Within r2SCAN on r2SCAN+rVV10 geometries, a Cl atom (in Cl5W; bonded to W, and to Hf of the surface) of reacted WCl6 (split into Cl5W (on Hf and O) and Cl (on Hf)) on hydroxylated (-111) face of monoclinic-phase HfO2 bearing 2.3 terminal and 2.3 bridging OH groups per square nanometer (coverage = 0.76/nm2) (remark: other products may be lower) is found to have a Q_Bader of Cl (ground state) of -0.59 e, a Bader charge of Cl with the core hole (hole charge included) of 0.03 e and a change in adsorbate Bader electron population from the ground state to the core-hole state (overestimates electron transfer) of 0.15. An ordered monolayer of the alcohol C12H26O (R-OH → RO* + ½ H2, R = dodecyl) on bare Al(111) (3.63 molecules per nm², 1 per cell) was studied in optB88-vdW on rev-vdW-DF2 geometries (remark: this kind of calculation missed its lab check; such changes were mostly too negative; noisy by about 0.05 eV; a thicker slab binds a little more weakly), where its overlayer-induced change in work function ΔW equals -1.36 eV. Within r2SCAN on HSE06 geometries, a selenium-for-oxygen substitution (Se_O) in monoclinic ZrO2 in P2_1/c, No. 14 (charge -1, spin 1/2, on the O site with 3 Zr at a mean 2.09 Å, about C1 symmetry, nucleus: O with 4 Zr at 2.15 to 2.27 Å, 2.27 Å from the atom with the most spin) (remark: in a test radical the isotropic part was over 25% off the all-electron value) is found to have a ¹⁷O isotropic hyperfine coupling constant of -0.17 MHz and an anisotropic part b of the ¹⁷O hyperfine interaction (A∥ = a_iso + 2b) of -1.88 MHz. An O atom (bonded to 2 In, 1 Ga and 1 Zn; 3.17 Å from the defect) at interstitial H (charge -1; as H on metal; nearest metals Zn at 1.9 Å, Ga at 2.0 Å, In at 2.1 Å, In at 3.1 Å and In at 3.1 Å) in amorphous In-Ga-Zn oxide (In:Ga:Zn = 10:1:1) was studied in HSE06 on r2SCAN geometries (remark: such values missed their lab check; a learned potential made the glass; usually not the lowest form at this charge), where its electric quadrupole coupling constant C_Q of the O-17 nucleus equals 4.33 MHz. the third transition state in the aqueous cleavage of the Ge-O bond of Ge(OH)-OGeOH (a cluster model of GeO) by OH⁻ (3 further explicit waters, etchant at 1 mol/L, associative path; at this point: Ge-O breaks) was studied in ωB97M-V/SMD//B3LYP-D4, where its Ge–O(leaving group) Wiberg bond index equals 0.03, its intrinsic atomic orbital partial charge on the central germanium atom equals 0.89 e and its IAO charge on the leaving O equals -0.90 e. Within HSE06 hybrid DFT, C on Si's site next to interstitial N in diamond cubic Si in Fd-3m (net spin 1 μB at charge 0 and 0 μB at charge -1) is found to have a (0/-) defect level above the top of the valence band of 0.98 eV and a (0/-) defect level below the bottom of the conduction band of 0.16 eV. The reaction Zn(C2H5)2(g) → ZnC2H5* + C2H5* (dissociative adsorption) at the two atoms of one dimer (bare As and bare As) on clean GaAs(001)-β2(2×4) (the dimer is a top one, 2.55 nm² cell) was studied in transition-state theory on r2SCAN+rVV10 (remark: this method missed its lab check on barriers), where its log10 of the rate constant in s⁻¹ from the adsorbed state at 400 °C equals 3.5, its log10 of the rate constant in s⁻¹ from the adsorbed state at 550 °C equals 5.3 and its log10 of the rate constant in s⁻¹ from the adsorbed state at 700 °C equals 6.5. thermal ALD of TiSi2 on Si/Ti-terminated C54-TiSi2(131) (axes a < b < c) from Ti(N(CH3)2)2Cl2, then SiH4, then H2 (doses: 10 Pa for 2 s then 100 Pa for 10 s then 100 Pa for 10 s, with 5 s purges) was studied in a mean-field microkinetic model on optB88-vdW//rev-vdW-DF2 (worse than guessing on published processes) (remark: this model missed its lab check; growth from the precursor alone may be false; the model has no sink for the precursor's carbon, so any that stays limits growth; some by-products' volatility is assumed; saturation is unsure, as dense layers rebuild the surface; self-limited growth, with solid Si3N4 favoured; not yet steady), where its net Si growth per cycle at 400 °C equals 1.4 atoms/nm² and its net Ti growth per cycle at 400 °C equals 0.72 atoms/nm². An O atom (bonded to 1 In, 1 Ga and 2 Zn; 3.15 Å from the defect) at an O vacancy holding two H (charge 0; as two H on metals; the missing O was bonded to 3 In and 1 Zn; nearest metals In at 2.0 Å, In at 2.1 Å, Zn at 2.5 Å, In at 2.6 Å and Zn at 3.2 Å) in non-crystalline In–Ga–Zn oxide with [In]:[Ga]:[Zn] = 2:1:3 was studied in r2SCAN meta-GGA (remark: such values missed their lab check; a learned potential made the glass; the sign means little, as η is near 1), where its electric quadrupole coupling constant C_Q of the O-17 nucleus equals -1.71 MHz and its quadrupolar asymmetry parameter η_Q equals 0.99. Within r2SCAN+rVV10, a surface W atom (bonded to 10 W, and to Cl of the adsorbate; level with the adsorbate-free surface's top heavy atom; one of 2 alike) beside the adsorbed product of the step TiCl4 → TiCl3* + Cl* on bare W(110) (coverage 0.88 per nm²) (remark: the product may have lower forms) is found to have a minimum W–W bond length of 2.69 Å, an upper end of the W–W bond-length range of 3.17 Å and a surface–adsorbate W–Cl bond length of 2.57 Å. The silicon-strontium pair (Si_La–Sr_La) in hexagonal La2O3 (charge 0, atom: Si with 4 O at 1.65 to 1.67 Å, part of the defect) was studied in PBEsol ΔSCF on r2SCAN geometries (remark: such values missed their lab check; the frozen core may make Si's shifts 10 to 20% too large), where its Si 2p core-level binding energy shift relative to substitutional Si on the La site in charge state +1 equals -0.14 eV. Within r2SCAN meta-GGA, an O atom (bonded to 1 In, 1 Ga and 1 Zn; 3.97 Å from the defect) at an O vacancy holding one H (charge +1; as H on metal; the missing O was bonded to 2 In and 1 Ga; nearest metals Ga at 1.9 Å, In at 2.3 Å, In at 2.3 Å, Zn at 3.0 Å and In at 3.7 Å) in non-crystalline In–Ga–Zn oxide with [In]:[Ga]:[Zn] = 1:2:1 (remark: such values missed their lab check; a learned potential made the glass) is found to have an electric quadrupole coupling constant C_Q of the O-17 nucleus of 4.37 MHz and a quadrupolar asymmetry parameter η_Q of 0.35. a single adatom of Mg at a step of type A (square microfacet) on Pt(111) was studied in transition-state theory on PBEsol (remark: the same calculation in r2SCAN+rVV10 missed its lab check on barriers; the prefactor is assumed, and may be tenfold off), where its per-path rate constant for interlayer exchange down the step at 25 °C equals 3.7 s⁻¹, its per-path rate constant for interlayer exchange down the step at 100 °C equals 920 s⁻¹, its per-path rate constant for interlayer exchange down the step at 250 °C equals 500000 s⁻¹ and its per-path rate constant for interlayer exchange down the step at 400 °C equals 1.7e+07 s⁻¹. The reaction Zn* + 2 Cl* + 2 Htfac(g) → Zn vacancy + Zn(tfac)2(g) + 2 HCl(g) (tfac = trifluoroacetylacetonate) at a top Zn atom (originally bonded to 4 Cl) on δ-ZnCl2(100) surface (A = 1.82 nm² per surface cell) was studied in RPBE//r2SCAN+rVV10 (remark: r2SCAN+rVV10 missed its lab check on which materials etch), where its overall ΔE per removed atom equals 1.82 eV. Within HSE06 on r2SCAN geometries, an O atom (bonded to 3 In and 1 Ga at 1.99 to 2.26 Å) (the higher in coupling of 2 such) in amorphous In-Ga mixed oxide with a molar In-to-Ga ratio of 1:1 (pristine structure from quench run 6) (remark: such values missed their lab check; a learned potential made the glass) is found to have an electric quadrupole coupling constant C_Q of the O-17 nucleus of 1.51 MHz. The boron-boron pair (B_C–B_C) in zinc-blende SiC (3C polytype, charge +1, spin 1/2, about Cs symmetry, nucleus: Si with 2 C at 1.83 to 1.84 Å and 2 B at 1.98 Å, 1.98 Å from the atom with the most spin) was studied in DD-PBE0 on HSE06 geometries (remark: probably depends on the cell's size), where its net spin within the atom's Voronoi cell equals 0.001 electrons.